BLYP predicts that neutral Va_Te (next to 1 Pt and 2 Sn) in Sn3PtS6Te2 [Cm] (relative to the pure elements, supercell of 24 atoms) (remark: doubtful: it includes the strain energy of another functional's geometry) has a formation energy of 0.30 eV.
DFT-LDA gives neutral Ta_Nb in TaNb2WS8 [Imm2] (relative to the pure elements, supercell of 24 atoms) (remark: doubtful: it includes the strain energy of another functional's geometry) a formation energy of 0.04 eV.
DFT-LDA gives a (001) slab of Li4SeO5 [C2/c] (3.9 Å thick film) an ionization potential of 5.55 eV.
HSE06+D3(BJ) gives Zr2Ti2Te3Se4S [Pm] a calculated VBM–CBM gap of 0.00 eV.
PET-MAD-S 1.6 (machine-learned potential) predicts that neutral Va_Cu in Cu2ZnSnSeTe3 [Cm] (relative to the pure elements, supercell of 32 atoms) has a formation energy of 0.31 eV.
MS-PBEl gives a (010) slab of Ge5S2SeTe2 [Cm] (4.0 Å thick film) an ionization potential of 4.99 eV.
DFT-LDA gives a (001) thin film of AuAg4 (approximately 10 Å thick, {100} in cubic notation, with palladium replacing the outermost silver) a WF of 5.51 eV.
DFT (PBEsol) gives Ba2ZnNAs [P21/m] a S-wave velocity of the polycrystalline material of 2.070 km/s and a θD from the mean sound velocity of 234.2 K.
HSE06 hybrid DFT predicts that Y2TaNbO8 [C2] has a calculated density of 6.573 g/cm^3, an average nearest-neighbor distance ⟨dNN⟩ of 1.951 Å, a unit-cell parameter a of 6.989 Å, a unit cell dimension b of 10.96 Å, a lattice parameter c of 5.054 Å and a conventional unit cell angle β of 130.8 degrees.
WC predicts that Pd4SnPb [Pmn21] has a DOS near EF (about ±0.4 eV) of 0.401 states/eV per atom.
HSE12 gives a (110) slab of Tl2ZrBr6 [C2/m] (11.9 Å thick film) (remark: doubtful: the cells may differ in a second way, such as a distortion that only some of them made, so their differences needn't come from the stated change) an electron affinity of 3.57 eV.
AM05 gives Pt7Cu5 [P4mm] (remark: doubtful: it includes the strain energy of another functional's geometry) a formation enthalpy of -0.06 eV per atom.
r2SCAN+rVV10 predicts that Ba4Co3NiGa8 [Cm] has a DOS near EF (about ±0.4 eV) of 0.698 states/eV per atom.
HSE06 hybrid DFT gives Cl_As in chalcopyrite magnesium silicon arsenide (12.5% Cl-doped) a unit-cell parameter a of 5.854 Å, a lattice parameter c of 11.23 Å, an average of the 4 shortest interatomic distances from the doping site of 2.695 Å and a ΔV_atom/V_atom of 2.379 %.
HISS gives Ni_V (site 1 of 4) in ZrTiV2N4 [R3m] (25% Ni-doped) (remark: doubtful: the cells may be in different spin or electronic states, so their differences needn't come from the stated change) a M_tot per cell of 6.5 μ_B.
r2SCAN meta-GGA predicts that Rb2CdPb [Cmcm] has a unit-cell parameter a of 11.53 Å, a unit cell dimension b of 8.812 Å and a lattice parameter c of 6.777 Å.
HSE06 hybrid DFT gives a (010) slab of MgCu2In2S5 [Cm] (7.9 Å thick film) an electron affinity of 4.00 eV.
DFT (PBEsol) predicts that Cd substituting for Mg (next to 4 Mg and 12 Zn) in Mg3TiZn8 [P3m1] (1 in 9) has a substitution energy E_sub of 0.29 eV.
r2SCAN meta-GGA predicts that a (11-20) thin film of Ir2CoAl (thickness ≈ 8 Å, Ag substituted for the outermost Al) has a DOS near EF (about ±0.2 eV) of 0.797 states/eV per atom, an electron spin polarization in an energy window around EF of -6.64 % and a largest local spin magnetic moment μ_spin of 2.049 μ_B.
r2SCAN+D3(BJ) predicts that a neutral Hf vacancy in HfSbSe4 [C2/m] (36-atom cell, from the pure elements) has a formation energy of 7.62 eV.
MACE-MPA-0 (machine-learned potential) predicts that ordered Mg0.2Cd0.8S [R3m] has a lowest zone-center optical phonon frequency (negative if imaginary) of 27.50 cm⁻¹.
r2SCAN meta-GGA gives Pt substituting for Sn in NiAs-type SnCu [P63/mmc] (1 in 16) a substitution energy E_sub of 0.40 eV.
r2SCAN+D3(BJ) predicts that a (11-20) slab of GaAl2N2P [P3m1] (10.0 Å thick film) has an ionization potential of 4.64 eV.
r2SCAN meta-GGA predicts that neutral Sb_Ge in GaGeSb [P-3m1] (relative to the pure elements, supercell of 24 atoms) (remark: doubtful: it includes the strain energy of another functional's geometry) has a formation energy of 0.64 eV.
vdW-DF-cx gives CuP2BiSe6 [R-3] a CBM effective mass of 0.20 m_0.
r2SCAN+rVV10 predicts that Cd2GeAs4 [Pnma] has a formation enthalpy of -0.13 eV per atom.
PET-OMat-S+D3(BJ) (machine-learned potential) predicts that a (100) slab of CsRbPdSe2 [Imm2] (11.5 Å thick film) has a γ_surf of 0.75 J m-2.
r2SCAN meta-GGA predicts that Hf2Ir2CoNiAlGa [I212121] (remark: doubtful: it includes the strain energy of another functional's geometry) has a mixing energy relative to Hf2Ir2CoNiAl2 and Hf2Ir2CoNiGa2 in the P-4m2 structure of -2.593 meV/atom.
DFT (PBEsol) gives Ta_V in zircon-type scandium vanadate [I41/amd] (on 1 of 6 sublattice sites) a substitution energy E_sub of -0.43 eV.
SCAN0 gives InGa7AsP7 [Pmm2] (near configuration) (remark: doubtful: it includes the strain energy of another functional's geometry) a binding energy Eb of the defect pair (negative for attraction) of 0.008 eV.
SG4 predicts that Bi_P in Zr5Sn3P [P63/mcm] (on 1 of 4 sublattice sites) has a DOS near EF (about ±0.4 eV) of 0.525 states/eV per atom.
TASK predicts that Ca_Mg (site 1 of 2) in Mg3VO4 [Cmmm] (on 1 of 12 sublattice sites) has a calculated maximum gap around the Fermi energy of 1.829 eV and a calculated highest occupied to lowest unoccupied eigenvalue gap of 1.829 eV.